formula	space group	system	method	result
Y₂ZnTiO₆	R3	-	DFT (r2SCAN)	energy spacing of the two uppermost valence bands 0.10 eV
KIrCl₄	C2/c	-	r²SCAN+rVV10	volume 29 A^3/atom
Pd₉BiSb₂	P4/mmm	-	DFT (r2SCAN)	unscreened Drude plasma energy 4.32 eV; unscreened plasma energy (minimum over polarisation directions) 4.10 eV; lowest plasmon energy 13.99 eV; Q_LSP (−ε′/ε″) at 633 nm 0.24; solar absorptance of an opaque sample 39 %; luminous transmittance of a 10 nm thick film 17 %
In2AlCrO6	R3	-	r²SCAN+U	local magnetic moment on Cr 2.44 μ_B
SrMgCu₂Ga₂	P3̄m1	-	DFT (r2SCAN)	imaginary part of the interband dielectric function at 3 eV 12; imaginary part of the interband dielectric function at 5 eV 5.7
Ni₃PtO₆	R3	-	hybrid DFT (HSE06)	theoretical minimum vertical gap between the valence and conduction bands 0.27 eV
C₁₂H₈CdN₂O₅	P1̄	-	r²SCAN+rVV10	C44 16.2 GPa; C55 3.7 GPa; C66 6.7 GPa; C14 -1.2 GPa; C15 1.7 GPa; C16 0.4 GPa
CuZnTi(PO4)3	R3c	-	DFT (r2SCAN)	energy above the ground-state hull 62 meV atom⁻¹; E_coh 5.22 eV per atom; crystallographic density Dx 3.60 g/cc
Sc₂MgGa₉	P4/mmm	-	DFT (r2SCAN)	spectral width of the indefinite-permittivity range 0.00 eV; average interband ε₂ between 800 and 2500 nm 59
FrNaPo	P4/nmm	-	r²SCAN+rVV10 shifted to the HSE06 gap	zero-frequency electronic refractive index 2.24; ε∞ 5.02; refractive index at 589 nm 2.57; Δn(λ → ∞) 0.005; birefringence (λ = 589 nm) 0.107; direct optical absorption onset E_onset at 1 μm⁻¹ 1.90 eV
BiCmO₃	C2/m	-	r²SCAN shifted to the HSE06 gap	zero-frequency electronic refractive index 2.29; ε∞ 5.26; refractive index at 589 nm 2.38; Δn(λ → ∞) 0.057; birefringence (λ = 589 nm) 0.068; Abbe value 20
YZr₂Ag	P4mm	-	DFT (r2SCAN)	imaginary part of the interband dielectric function at 3 eV 12; imaginary part of the interband dielectric function at 5 eV 5.6
Rb₄ZnSb₂	R3̄m	-	r²SCAN+rVV10	Pugh's ratio B/G 2.55; speed of longitudinal sound waves 2.45 km/s; transverse sound velocity 1.24 km/s; average speed of sound 1.39 km/s; Debye temperature θD 115 K; minimum lattice thermal conductivity κ_min 0.21 W/m·K
Mg₈IrIn₂	Immm	-	DFT (r2SCAN)	ρλ along the worst axis 17.4 ×10⁻¹⁶ Ω m²
C₁₅H₁₈N₂O	P1̄	-	r²SCAN+rVV10	mean Bader charge on carbon atoms 0.19 e; mean Bader charge on hydrogen atoms 0.06 e; mean Bader charge on oxygen atoms -1.17 e; mean Bader charge on nitrogen atoms -1.33 e
Na₂ReCl₆	R3̄	-	r²SCAN+rVV10	nearest-neighbour Re–Cl distance 2.37 Å; nearest-neighbour Na–Cl distance 2.76 Å
La2GaSi3	Pmm2	-	DFT (r2SCAN)	R at λ = 450 nm 40 %; R at λ = 550 nm 50 %; R at λ = 633 nm 60 %; R at λ = 650 nm 61 %
MnAg₂Au	I4̄m2	-	DFT (r2SCAN)	mean Bader charge on manganese atoms 0.93 e; mean Bader charge on silver atoms -0.11 e; mean Bader charge on gold atoms -0.72 e
BaNi₂InSn	P4/nmm	Sn-119 Mossbauer data	DFT (r2SCAN)	Sn Mössbauer isomer shift with respect to CaSnO₃ or SnO₂ 1.85 mm/s; QS(Sn) -0.07 mm/s; zz component of the Sn electric-field-gradient tensor in its principal axis system 0.88 ×10²¹ V/m²; quadrupole asymmetry parameter for tin 0.00
K₃FeV₂O₈	P3̄m1	-	r²SCAN+U shifted to the HSE06 gap	n⊥c (λ = 589 nm) 2.01; index of refraction for c-polarized light (589 nm) 2.06
Ti6CoSn2	P-62m	-	DFT (r2SCAN)	DOS at the Fermi level 0.51 per eV per atom
K₂UOs₃O₁₂	C2	-	DFT (r2SCAN)	nearest-neighbour Os–O distance 1.86 Å; nearest-neighbour U–O distance 2.06 Å; nearest-neighbour K–O distance 2.81 Å
Sc₂NiRh	P4/mmm	-	DFT (r2SCAN)	R at λ = 450 nm 32 %; R at λ = 550 nm 35 %; R at λ = 633 nm 51 %; R at λ = 650 nm 53 %
LiHg2Cl5	P1	-	r²SCAN+rVV10	formation energy per atom -1.1 eV per atom
Bi₂NiPdO₆	P2₁/c	-	hybrid DFT (HSE06)	theoretical minimum vertical gap between the valence and conduction bands 1.81 eV; theoretical E_gap with SO coupling 1.76 eV
Ca₂Pd₄Ga₅	Fmmm	-	DFT (r2SCAN)	DOS at the Fermi level 0.42 per eV per atom
K₄Pu₃ZrS₈	R3̄m	-	r²SCAN+rVV10	magnitude of the spin contribution to the plutonium magnetic moment in the presence of SOC 4.63 μ_B; magnitude of the spin contribution to the zirconium magnetic moment in the presence of SOC 0.25 μ_B; total spin mag. moment incl. SO coupling 15.53 μB per formula unit
Ba₃Rh(CN)₃	P6₃/m	-	DFT (r2SCAN)	non-SOC r2SCAN band gap 0.55 eV
YCr₄Al₈	I4/mmm	-	DFT (r2SCAN)	DOS at the Fermi level 0.28 per eV per atom
Ni₆Ge₂As	P6̄2m	-	DFT (r2SCAN)	C11 267 GPa; C12 142 GPa; C13 173 GPa; C33 172 GPa; C44 80.5 GPa
LaIn6Sn	Cmmm	-	DFT (r2SCAN)	intraband plasma frequency 5.84 eV; square root of the mean-square Fermi velocity 8.34 ×10⁵ m/s; bulk resistivity × electron mean free path 13.1 ×10⁻¹⁶ Ω m²; minimum unscreened plasma frequency 5.70 eV; Drude plasma energy (maximum over directions) 5.95 eV; resistivity scaling figure of merit ρλ for the best axis 12.2 ×10⁻¹⁶ Ω m²
MgMn(CO3)2	R-3	-	r²SCAN+U	me* in the ab plane 1.4 m₀; c-axis electron effective mass 4.1 m₀